First-principles data

When Tl2Sn2S3 (C2/c) is calculated with r²SCAN+rVV10, the magnetic moment per atom is 0.00 μ_B/atom.

When tetragonal VNi8 (I4/mmm) is calculated with r2SCAN, the atomic volume is 10.6 A^3/atom.

We ran r²SCAN+rVV10 on orthorhombic Ba11Sb10 (Immm) and found that its modulus of rigidity (G) is 19 GPa and its Young's modulus is 48 GPa.

We ran r2SCAN on tetragonal SrNi4Sn2 (I4/mcm) and found that its crystallographic density D_x is 7.84 g/cc, its E_hull (compound itself excluded from the hull) is 17 meV atom⁻¹, its cohesive energy is 4.13 eV atom⁻¹ and its DOS at E_F is 0.66 per eV per atom.

When cubic Co16SnSi15 (Fm-3m) is calculated with r2SCAN, the site magnetic moment (max.) is 0.96 μ_B, the μ_0M is 0.48 T, the Fermi-level spin polarization magnitude is 51 % and the energy change from FM to the most stable non-FM ordering is 13 meV per magnetic atom.

We ran r²SCAN+rVV10 on trigonal NaCuMgTe2 (P3m1) and found that its calculated band gap is 1.35 eV.

We ran r2SCAN on the (110) surface plane of tetragonal Zr4CoCu (I422) and found that its γ_surf is 1.88 J/m².

We ran r²SCAN+U on schafarzikite-type MnSb2O4 and found that its magnetic moment per atom is 0.00 μ_B/atom.

When Ti5Ge3 (P63/mcm) is calculated with r2SCAN, the magnetic moment per atom is 0.00 μ_B/atom.

When tetragonal CaScBi (I4/mmm) is calculated with r2SCAN (remark: the magnetic order is undecided), the magnetic moment per atom is 0.26 μ_B/atom.

We ran r2SCAN on hexagonal Hf6CoGa2 (P-62m) and found that its modulus of rigidity (G) is 68 GPa and its Young's modulus is 173 GPa.

When trigonal Hg2CdTe2Se (P3m1) is calculated with HSE06, the calculated band gap is 0.17 eV.